First-principles data

* F-43m GaAs host with silicon incorporated at 3.12% of the gallium lattice positions (6.9×10²⁰ cm⁻³), periodic array of neutral dopants, at the undoped r2SCAN lattice, no spin-orbit coupling: TASK on r2SCAN geometries (remark: not checked against measurements; the sampled k-points may miss some valleys) E_F − E_C 0.631 eV
* ZrF4(100) in the β phase, reaction Zr* + 4 F* + HBr(g) → Zr vacancy + ZrF3Br(g) + HF(g) at a top Zr atom (originally bonded to 6 F), 1.54 nm² cell: rev-vdW-DF2//r2SCAN+rVV10 (remark: r2SCAN+rVV10 missed its lab check on which materials etch) overall reaction energy, normalized per atom removed 2.79 eV
* GaAs (F-43m) with N on 3.12% of the As sites (6.9×10²⁰ cm⁻³), periodic array of neutral dopants, at the undoped r2SCAN lattice, no spin-orbit coupling: TASK on r2SCAN geometries (remark: not checked against measurements) free carriers per dopant in the host bands 0.00
* rupture of the silicon–carbon bond of the low-k organosilicate model compound Si(OSiH3)3-CH3 by H3PO4 in an aqueous medium, 3 further explicit waters, etchant at 1 mol/L, direct path with no adduct: r2SCAN-D4/SMD//B3LYP-D4 (remark: this method missed its lab check) complexation free energy at 25 °C (reactant complex minus separated reactants) 26.8 kJ/mol, Gibbs energy of the transition state relative to the separated reactants (Si-O forms, Si-C breaks and 2 H transfers, 25 °C) 175.5 kJ/mol, free energy of the product complex with respect to the isolated reactants at 25 °C -73.1 kJ/mol
* bare, unpassivated amorphous InGaZnO4, F atom (bonded to Si) of intact adsorbed SiF4, coverage 0.86 per nm²: r2SCAN ΔSCF on r2SCAN+rVV10 geometries (remark: not checked against measurements; one small patch, and a learned potential made the glass) F 1s BE shift (reference: F attached to Si in SiF4 vapor) -3.62 eV, initial-state term of ΔE_B(F 1s) relative to F attached to Si in SiF4 gas -2.21 eV, core-hole screening part of the F 1s CLS relative to F bonded to Si in an isolated SiF4 molecule -1.41 eV
* e + MoF2Cl4 → F + MoFCl4+ + 2e (dissociative ionization, gas phase): PBE0-D3(BJ)//ωB97X-D3(BJ) (remark: not checked against measurements) thermodynamic threshold energy at 0 K 12.10 eV
* In-Ga-Zn oxide (amorphous, 1:3:6 metal atomic ratio), O atom (neighbours Ga at 1.86 Å (which has 4 O), Zn at 1.95 Å (4 O), Zn at 2.00 Å (3 O), Zn at 2.24 Å (4 O); 2.69 Å from the defect) at an O vacancy (charge 0; the missing O was bonded to 4 Zn; nearest metals Zn at 1.6 Å, Zn at 1.7 Å, Zn at 1.8 Å, Zn at 1.9 Å and Zn at 2.7 Å): HSE06 ΔSCF on r2SCAN geometries (remark: not checked against measurements; a learned potential made the glass) O 1s binding energy relative to the average for oxygen in the defect-free film -0.13 eV
* amorphous In-Ga-O with In:Ga = 3:1, O atom (neighbours In at 2.04 Å (which has 6 O), In at 2.10 Å (6 O), In at 2.11 Å (6 O)), defect-free, quenched sample 3, 1 eV broadening, energy scale calibrated to ZnO's measured peak: r2SCAN with half a core hole (remark: such values missed their lab check; a learned potential made the glass) O K-edge onset energy (σ = 0.25 Mb) 530.89 eV, centroid energy of the O K-edge absorption spectrum between 528 and 548 eV 538.53 eV, energy of the 1st of 4 peaks in the oxygen K-edge X-ray absorption spectrum 533.1 eV, position of the 2nd of 4 oxygen K-edge absorption peaks 535.2 eV, photon energy at the 3rd of 4 O K-edge absorption maxima 538.2 eV, O K-edge XAS peak position (4th of 4 peaks) 541.8 eV